Computed values

At the r²SCAN+rVV10 level, Ag2ZnSnTe4 (space group I-4) shows an elongation of the equilibrium crystal shape of 1.021, a flatness of the Wulff polyhedron of 1, a ⟨γ⟩_Wulff of 0.43 J/m2, a ΔEf (5 nm particle) of -0.127 eV atom⁻¹ and a Wadell sphericity of the Wulff polyhedron of 0.93.
At the DFT-r2SCAN level, tetragonal V2Co (space group #136) shows an atomic volume of 12.1 Å³/atom.
According to DFT-r2SCAN, tetragonal Th4Pd15Tl (space group #83) has a total magnetic moment per atom of 0.00 μ_B/atom.
According to HSE06, as a correction to r²SCAN+rVV10, a (111)-oriented orthorhombic Ca2HfO4 surface (space group #55) has an ionisation potential at the HSE06 level of 5.94 eV and an electron affinity χ of the lowest-energy surface calculated with HSE06 of 0.46 eV.
At the DFT-r2SCAN level, tetragonal Mg2Cd2Te3Se (space group #115) shows a mass density of 4.70 g/cc, a formation energy with respect to competing phases of 19 meV per atom and a cohesive energy of 2.76 eV atom⁻¹.
According to DFT-r2SCAN, monoclinic Lu5Te7 (space group #12) has a mass density of 8.02 g/cc, a cohesive energy of 4.59 eV atom⁻¹ and a D(EF) of 0.253 per eV per atom.
According to r²SCANh, triclinic Zn15PbGe16As8P24 (space group #1) has a heat of formation of -0.24 eV atom⁻¹.
According to G0W0 with spin-orbit coupling, orthorhombic Ca3Sn2O7 (space group #36) has a theoretical bandgap energy of 5.06 eV.
At the DFT-r2SCAN level, the (11-21) surface of GdNiIn (space group P-62m) shows a ΔE_H* (r2SCAN) of -0.85 eV, a ΔE_O* (r2SCAN) of -2.10 eV and an E_ads(H) − E_ads(O) (r2SCAN) of 1.25 eV.
At the DFT-r2SCAN level, Mn3Pd5Sn2 (space group R-3m) shows an elongation of the equilibrium crystal shape of 1.01, a flatness of the Wulff polyhedron of 1, a ⟨γ⟩_Wulff of 1.177 J/m2 and a ΔEf (5 nm particle) of -0.361 eV atom⁻¹.
According to DFT-r2SCAN, a (201)-oriented tetragonal Ni6Cd2CN surface (space group #123) (spin polarisation off) has a γ_surf of 1.75 J/m2.
According to DFT-r2SCAN, a (310)-oriented tetragonal Th3Ge2 surface (space group #127) has a work function of 3.26 eV.
At the DFT-r2SCAN level, orthorhombic NbW2B4 (space group #71) shows an elongation of the equilibrium crystal shape of 1.09, a flatness of the Wulff polyhedron of 1.06, a ⟨γ⟩_Wulff of 2.28 J/m2, a ΔEf (5 nm particle) of -0.345 eV atom⁻¹ and a Wadell sphericity of the Wulff polyhedron of 0.90.
At the DFT-r2SCAN level, orthorhombic lanthanum lutetium oxide (space group #62) shows a heat of formation of -3.78 eV atom⁻¹.
According to HSEsol, triclinic Hf3SnO8 (space group #1) has a total magnetic moment per atom of 0.00 μ_B/atom.
At the DFT-r2SCAN level, cubic Hf3NbO (space group #221) shows a shear modulus of elasticity of 81 GPa and an elastic modulus of 207 GPa.
At the DFT-r2SCAN level, NaCdGeAs2 (space group P-1) shows a theoretical minimum vertical gap between the valence and conduction bands of 1.03 eV.
At the DFT-r2SCAN level, a (112)-oriented tetragonal LaAu2Al2 surface (space group #129) (slab: large) shows a ΔE_O* (r2SCAN) of -2.56 eV.
At the HSE06, as a correction to r²SCAN+rVV10 level, a (0001)-oriented rhombohedral Sc6ReO12 surface (space group #148) shows an ionisation potential at the HSE06 level of 5.42 eV and an electron affinity χ of the lowest-energy surface calculated with HSE06 of 3.67 eV.
According to DFT-r2SCAN, monoclinic La2IrGa (space group #11) has a mass density of 8.52 g/cc, a formation energy with respect to competing phases of 38 meV per atom, a cohesive energy of 5.20 eV atom⁻¹ and a D(EF) of 0.80 per eV per atom.
According to DFT-r2SCAN, MgInGaTe4 (space group I-4) has a mass density of 4.99 g/cc, a formation energy with respect to competing phases of 0 meV per atom and a cohesive energy of 2.91 eV atom⁻¹.
According to DFT-r2SCAN, orthorhombic dinickel nitride (space group #58) has an atomic volume of 9.5 Å³/atom.
At the PBE0 level, rhombohedral Zn7MnHf8F48 (space group #148) (remark: the magnetic order is undecided) shows a total magnetic moment per atom of 0.08 μ_B/atom.
At the DFT-r2SCAN level, a (11-1)-oriented monoclinic Ir2Ga5 surface (space group #15) shows a γ_surf of 1.15 J/m2.